Simulation summary

Pt₂GeSi [Fm-3m] | PBEsol | energy of formation: -0.21 eV/atom
RbCrS₂ [R3m], biaxial ε∥ = -1%, (10-10) plane | rVV10+U | largest spin moment on one atom: 3.185 μB